First-principles data

crystal  space group  theory  result  expt.
α-caesium chloride  Pm3̄m, no. 221  DFT-PBEsol  mean electronic relative permittivity 2.978; long-wavelength refractive index (mean over directions) 1.726; birefringence (extraordinary less ordinary index) 0.000  electronic permittivity 2.6 (table mostly at 300 K), refractive index 1.64 (at 589.3 nm)
orthorhombic SnTiPbBaO₆  Imm2, no. 44  DFT-PBE  mean electronic relative permittivity 5.128; long-wavelength refractive index (mean over directions) 2.265  -
ZrSnSi2O8  Immm  DFT-PBE  mean electronic relative permittivity 4.379  -
tetragonal SnHfGe₂O₈  I4̄m2, no. 119  DFT-PBEsol  mean electronic relative permittivity 4.418; long-wavelength refractive index (mean over directions) 2.102; birefringence (extraordinary less ordinary index) 0.117  -